[TM] intermetallic V4Cr3Ga (P4/mmm, #123): density of states within about 0.4 eV of the Fermi level = 0.878 states/eV per atom
[DFT-PBEsol] Fe5Pt4Ni7 (Pmmm), Zn substituting for Ni (site 1 of 5), 7.14% Zn: density of states within about 0.4 eV of the Fermi level = 0.898 states/eV per atom, spin polarisation near the Fermi level = -49.65 %, net spin moment of the cell = 40.66 μB, largest spin moment on one atom = 3.028 μB
[SevenNet-l3i5 (machine-learned potential)] SnIn5Sb3Te (P1, #1), neutral antimony-site vacancy (site 1 of 3), 30-atom host supercell, chemical potentials taken from the elemental phases: formation energy = 1.3 eV
[DFT-HSE06] intermetallic TaAg2Pt2 (Cm, #8): calculated band gap = 0.0 eV
[PET-MAD-S 1.6 (machine-learned potential)] Bi3Sb2Te2 (C2/m): bulk modulus = 27 GPa
[HSEsol] Ti4SbN2S (P-6m2, #187), (11-20) face, 7.9 Å thick: calculated band gap = 0.0 eV
[DFT-HSE06] silver copper fluoride AgCuF3 (Pnma, #62), (001) face, 8.3 Å thick: largest spin moment on one atom = 0.846 μB
[HISS] Co3Pt4Cu (P4/mmm), (110) surface, 9.5 Å film (remark: doubtful: the cells may be in different spin or electronic states, so their differences needn't come from the stated change): net magnetic moment = 1.0 μB/atom
[DFT-r2SCAN] lanthanum lutetium tantalum oxide LaLu2TaO7 (Cmcm, #63), tungsten atom occupying a tantalum lattice site, 1-in-4 replacement: net spin moment of the cell = 1 μB
[HSE12s] calcium tin oxide Ca2SnO4 (Pbam, #55), (100) face, 11.5 Å thick: calculated band gap = 3.3 eV; vs experiment: bulk Ca2SnO4 (Pbam): band gap = 5.05 eV
[PET-OMat-S (machine-learned potential)] intermetallic HfNi5 (F-43m, #216): formation energy = -0.3 eV/atom
[DFT-PBEsol] Pt2Ni8Ga (C2/m), (110) surface, 6.9 Å film: density of states within about 0.2 eV of the Fermi level = 1.496 states/eV per atom, spin polarisation near the Fermi level = -59.77 %, largest spin moment on one atom = 0.602 μB
[DFT-PBEsol] LaRuSn3 (I4mm), (100) surface, 7.1 Å film: work function = 4.1 eV
[DFT-PBEsol] LaCrS3 (Pnma), (010) surface, 3.8 Å film: net magnetic moment = 0.4 μB/atom
[DFT-HSE06] In6PAs2Sb3 (P3m1, #156): calculated gap between filled and empty levels = 0.090 eV
[DD-RSH-CAM] Al4Ga2AsSb5 (C2, #5): calculated widest gap near the Fermi level = 1.395 eV, calculated gap between filled and empty levels = 1.395 eV
[DFT-r2SCAN] HgGeSe (P21/m, #11), (010) face, 5.9 Å thick: ionization energy = 5.1 eV
[DFT-PBEsol] intermetallic TaFePt14 (P4/mmm, #123), neutral antisite iron on the platinum sublattice (site 3 of 5), 32-atom host supercell, chemical potentials taken from the elemental phases: formation energy = -0.2 eV
[HISS] chromium germanide CrGe, slab cut parallel to the (10-10) plane, thickness: approx. 12 Å: density of states within about 0.2 eV of the Fermi level = 0.346 states/eV per atom
[DFT-PBEsol] Hf2Pt2GaBi, (110) film, about 9 Å thick: work function = 4.1 eV
[DFT-PBEsol] AlZn7S5Te3 (P1), middle pair (remark: doubtful: the reference from which the result counts may be unsound): interaction energy of the pair (negative for attraction) = 0.018 eV
[DFT-r2SCAN] Al2In3N2P3 (Imm2, #44), (010) face, 3.8 Å thick: calculated smallest direct gap = 0.788 eV
[DFT (LDA)] Ti5GeSb2 (I4/mcm), (101) surface, 4.6 Å film (remark: doubtful: it includes the strain energy of another functional's geometry): surface energy = 1.6 J/m2
[AM05] Pb4S2SeTe (R-3m) (remark: doubtful): hole mass (harmonic mean over directions) = 0.127 m_e
[SevenNet-0 (machine-learned potential)] AuAgCuIn (P3m1), (11-20) surface, 4.5 Å film: surface energy = 0.6 J/m2
[DFT-r2SCAN] Hf2AsP (P63/mmc, #194), (11-20) face, 5.5 Å thick: density of states within about 0.2 eV of the Fermi level = 0.359 states/eV per atom
[DFT-PBEsol] rutile MoO2, (110) face, 13.1 Å thick: density of states within about 0.2 eV of the Fermi level = 0.545 states/eV per atom, spin polarisation near the Fermi level = 1.85 %, largest spin moment on one atom = 1.142 μB
[DFT-HSE06] zirconium molybdenum silicide Zr2MoSi2 (P4/mbm, #127): formation energy = -0.9 eV/atom
[DFT-r2SCAN] intermetallic RuCo4Ni (Amm2, #38): density of states within about 0.2 eV of the Fermi level = 0.860 states/eV per atom, spin polarisation near the Fermi level = -43.69 %, largest spin moment on one atom = 1.991 μB
[DFT-PBEsol] intermetallic CeMnNi4 (F-43m, #216), barium atom occupying a cerium lattice site, 1-in-4 replacement: lattice constant a = 6.901 Å, mean distance from the doped site to its 16 nearest neighbours = 2.970 Å, change in volume per atom = 2.474 %
[DFT-PBEsol] Cu2HgSnS4 (I-42m), Li substituting for Cu, 1 in 8: lattice constant a = 5.557 Å, lattice constant c = 10.87 Å, mean distance from the doped site to its 4 nearest neighbours = 2.381 Å, change in volume per atom = 0.762 %
[v2-sregTM] Ag2BrCl3 (Pm) (remark: doubtful: a missing or small moment may come from starting with too little spin, or none): calculated band gap = 0.0 eV